Computed values

hexagonal Ta2Hf3Si3N in #193 by r2SCAN → density 12.00 g/cm3, energy relative to competing phases -19 meV atom⁻¹, cohesive energy per atom 7.06 eV/atom, total DOS at the Fermi energy 0.49 per eV per atom
hexagonal SnTaZr2YC3 in #186 by r2SCAN → density 8.07 g/cm3, cohesive energy per atom 7.02 eV/atom, total DOS at the Fermi energy 0.287 per eV per atom
orthorhombic NbAlCl8 in #71 by r2SCAN+rVV10 → density 2.50 g/cm3, energy relative to competing phases 35 meV atom⁻¹, cohesive energy per atom 3.76 eV/atom
tetragonal Cu3PTe4 in #121 by r2SCAN+rVV10 → density 6.03 g/cm3, energy relative to competing phases 59 meV atom⁻¹, cohesive energy per atom 3.26 eV/atom, total DOS at the Fermi energy 0.12 per eV per atom
CdInAlGeN4 in Pc by r2SCAN+rVV10 → density 6.20 g/cm3, energy relative to competing phases -1 meV atom⁻¹, cohesive energy per atom 4.41 eV/atom
orthorhombic Cu2Li2SiTe3Se in #62 by r2SCAN → density 4.95 g/cm3, cohesive energy per atom 3.29 eV/atom
rhombohedral CdSrO2 in #166 by r2SCAN → density 4.80 g/cm3, energy relative to competing phases 174 meV atom⁻¹, cohesive energy per atom 4.09 eV/atom
tetragonal CdHf in #129 by r2SCAN → density 11.29 g/cm3, energy relative to competing phases 22 meV atom⁻¹, cohesive energy per atom 3.79 eV/atom, total DOS at the Fermi energy 0.47 per eV per atom
trigonal MgCa5O6 in #164 by r2SCAN → density 3.42 g/cm3, energy relative to competing phases 50 meV atom⁻¹, cohesive energy per atom 5.56 eV/atom
triclinic Si3O6S in #1 by r2SCAN → density 2.28 g/cm3, energy relative to competing phases 16 meV atom⁻¹, cohesive energy per atom 6.10 eV/atom
cubic Ag12RhWO16P2 in #196 by r2SCAN → density 6.86 g/cm3, energy relative to competing phases 119 meV atom⁻¹, cohesive energy per atom 4.05 eV/atom
hexagonal Mo2Zr3Si3C in #193 by r2SCAN → density 6.77 g/cm3, energy relative to competing phases 20 meV atom⁻¹, cohesive energy per atom 6.35 eV/atom, total DOS at the Fermi energy 0.50 per eV per atom
tetragonal GaTh in #141 by revTPSS → density 10.05 g/cm3, total DOS at the Fermi energy 1.03 per eV per atom
rhombohedral CaN7 in #166 by r2SCAN → density 1.34 g/cm3, energy relative to competing phases 81 meV atom⁻¹, cohesive energy per atom 4.62 eV/atom, total DOS at the Fermi energy 0.41 per eV per atom
orthorhombic CdLiCsTe2 in #66 by r2SCAN+rVV10 → density 5.02 g/cm3, cohesive energy per atom 2.80 eV/atom
1T-GeS2 by vdW-DF-cx → density 3.88 g/cm3, energy relative to competing phases 60 meV atom⁻¹ [measured: GeS2 (orthorhombic, Fdd2): density = 2.94 g/cm³ (single crystal)]
hexagonal KC6 in #194 by r2SCAN → density 2.17 g/cm3, cohesive energy per atom 6.69 eV/atom, total DOS at the Fermi energy 0.228 per eV per atom
ZrNbGa2Al2 in C2/m by r2SCAN → density 6.16 g/cm3, cohesive energy per atom 4.65 eV/atom, total DOS at the Fermi energy 0.312 per eV per atom
trigonal Be2CaP2 in #164 by r2SCAN+rVV10 → density 2.51 g/cm3, energy relative to competing phases -124 meV atom⁻¹, cohesive energy per atom 4.28 eV/atom
orthorhombic SnHgSe in #67 by r2SCAN+rVV10 → density 8.30 g/cm3, energy relative to competing phases 43 meV atom⁻¹, cohesive energy per atom 2.58 eV/atom, total DOS at the Fermi energy 0.13 per eV per atom
trigonal Pd2MgLi2 in #164 by r2SCAN → density 4.74 g/cm3, energy relative to competing phases 148 meV atom⁻¹, cohesive energy per atom 2.96 eV/atom, total DOS at the Fermi energy 0.28 per eV per atom
monoclinic Al2Cu3Pt7 in #12 by r2SCAN → density 15.65 g/cm3, energy relative to competing phases 161 meV atom⁻¹, cohesive energy per atom 5.29 eV/atom, total DOS at the Fermi energy 0.53 per eV per atom
CsTh2Ni6Si6 in I4/mmm by r2SCAN → density 6.76 g/cm3, energy relative to competing phases 109 meV atom⁻¹, cohesive energy per atom 5.15 eV/atom, total DOS at the Fermi energy 0.56 per eV per atom
TaPd4PtAu2Bi in Amm2 by PBEsol → density 14.64 g/cm3, energy relative to competing phases 50 meV atom⁻¹, total DOS at the Fermi energy 0.36 per eV per atom